Simulation summary

formula	space group	system	method	result
beta-Sn	I41/amd	-	PBEsol	in-plane ρλ product 7.790 10⁻¹⁶ Ω m²; ρ × λ parallel to the c axis 8.841 10⁻¹⁶ Ω m²
δ-NbH2	-	+2.4% [001] uniaxial strain	RPBE	in-plane ρλ product 8.544 10⁻¹⁶ Ω m²; ρ × λ parallel to the c axis 7.332 10⁻¹⁶ Ω m²
Cu	-	biaxial ε∥ = -0.75%, (001) plane	PBEsol	in-plane ρλ product 6.486 10⁻¹⁶ Ω m²; ρ × λ parallel to the c axis 6.441 10⁻¹⁶ Ω m²; energy difference ΔE with respect to the unstrained lattice 0.649 meV atom⁻¹; ⟨σ∥⟩ (tension positive) -1.344 GPa
RuAl	P3m1	on the lattice of AgAl	PBEsol	in-plane ρλ product 11.66 10⁻¹⁶ Ω m²; ρ × λ parallel to the c axis 24.50 10⁻¹⁶ Ω m²
rhombohedral Ba2N	R-3m, #166	biaxial ε∥ = -2.4%, (0001) plane	PBEsol	in-plane ρλ product 18.53 10⁻¹⁶ Ω m²; ρ × λ parallel to the c axis 100.6 10⁻¹⁶ Ω m²; energy difference ΔE with respect to the unstrained lattice 7.228 meV atom⁻¹; ⟨σ∥⟩ (tension positive) -1.587 GPa
AlB2-type NbB2	-	-	PBE	in-plane ρλ product 6.120 10⁻¹⁶ Ω m²; ρ × λ parallel to the c axis 5.949 10⁻¹⁶ Ω m²
fcc Ti	-	biaxial ε∥ = -0.8%, (111) plane	PBE	in-plane ρλ product 5.508 10⁻¹⁶ Ω m²; ρ × λ parallel to the c axis 5.293 10⁻¹⁶ Ω m²; energy difference ΔE with respect to the unstrained lattice 1.349 meV atom⁻¹; ⟨σ∥⟩ (tension positive) -1.782 GPa
TiPd2	I4/mmm	-	PBEsol	in-plane ρλ product 8.890 10⁻¹⁶ Ω m²; ρ × λ parallel to the c axis 22.52 10⁻¹⁶ Ω m²
trigonal TiMoC	P3m1, #156	-	PBEsol	in-plane ρλ product 19.07 10⁻¹⁶ Ω m²; ρ × λ parallel to the c axis 17.74 10⁻¹⁶ Ω m²
hexagonal close-packed Lu	-	biaxial ε∥ = +1%, (0001) plane	PBEsol	in-plane ρλ product 13.78 10⁻¹⁶ Ω m²; ρ × λ parallel to the c axis 5.917 10⁻¹⁶ Ω m²; energy difference ΔE with respect to the unstrained lattice 1.878 meV atom⁻¹; ⟨σ∥⟩ (tension positive) 1.128 GPa
trigonal WGeC2	P3m1, #156	with the lattice vectors of WSiC2	r2SCAN	in-plane ρλ product 17.22 10⁻¹⁶ Ω m²; ρ × λ parallel to the c axis 19.46 10⁻¹⁶ Ω m²
trigonal TiNbC	P3m1, #156	-	r2SCAN	in-plane ρλ product 8.202 10⁻¹⁶ Ω m²; ρ × λ parallel to the c axis 8.636 10⁻¹⁶ Ω m²
CaCuO2	P4/mmm	at 10 GPa	PBEsol	in-plane ρλ product 11.62 10⁻¹⁶ Ω m²; ρ × λ parallel to the c axis 570.4 10⁻¹⁶ Ω m²
gamma-TiAl	P4/mmm	-	PBEsol	in-plane ρλ product 8.088 10⁻¹⁶ Ω m²; ρ × λ parallel to the c axis 10.15 10⁻¹⁶ Ω m²
hexagonal VB2	-	-	LDA	in-plane ρλ product 7.474 10⁻¹⁶ Ω m²; ρ × λ parallel to the c axis 6.192 10⁻¹⁶ Ω m²
tetragonal TiTaC2	P4/mmm, #123	-	PBEsol	in-plane ρλ product 9.211 10⁻¹⁶ Ω m²; ρ × λ parallel to the c axis 9.120 10⁻¹⁶ Ω m²
hexagonal HfTiN2	P-6m2, #187	-	r2SCAN	in-plane ρλ product 25.09 10⁻¹⁶ Ω m²; ρ × λ parallel to the c axis 8.513 10⁻¹⁶ Ω m²
B2 LuAu	Pm-3m, #221	biaxial ε∥ = +3%, (001) plane	PBE	in-plane ρλ product 11.11 10⁻¹⁶ Ω m²; ρ × λ parallel to the c axis 13.03 10⁻¹⁶ Ω m²; ⟨σ∥⟩ (tension positive) 4.575 GPa
hcp Li	P63/mmc	-	r2SCAN	in-plane ρλ product 10.10 10⁻¹⁶ Ω m²; ρ × λ parallel to the c axis 9.535 10⁻¹⁶ Ω m²
hexagonal PdS	P6_3/mmc, #194	with the lattice vectors of NiS	PBEsol	in-plane ρλ product 19.06 10⁻¹⁶ Ω m²; ρ × λ parallel to the c axis 7.543 10⁻¹⁶ Ω m²
L10 NbIr	-	-	PBE	in-plane ρλ product 5.588 10⁻¹⁶ Ω m²; ρ × λ parallel to the c axis 6.049 10⁻¹⁶ Ω m²
tetragonal Ti2VCN2	I4/mmm, #139	-	PBEsol	in-plane ρλ product 6.255 10⁻¹⁶ Ω m²; ρ × λ parallel to the c axis 25.80 10⁻¹⁶ Ω m²; Poisson's ratio from the Hill-averaged bulk and shear moduli 0.222; polycrystalline longitudinal sound velocity 10.12 km s⁻¹; speed of sound (shear waves, polycrystal) 6.047 km s⁻¹; Debye temperature (elastic) 953.1 K
hcp Cd	P63/mmc	+1.6% uniaxial strain along [0001]	PBE	in-plane ρλ product 12.11 10⁻¹⁶ Ω m²; ρ × λ parallel to the c axis 12.64 10⁻¹⁶ Ω m²
PtCu3	Pm-3m	+1.2% uniaxial strain along [001]	PBEsol	in-plane ρλ product 8.423 10⁻¹⁶ Ω m²; ρ × λ parallel to the c axis 8.847 10⁻¹⁶ Ω m²; energy difference ΔE with respect to the unstrained lattice 0.522 meV atom⁻¹; uniaxial tensile stress (negative in compression) 1.245 GPa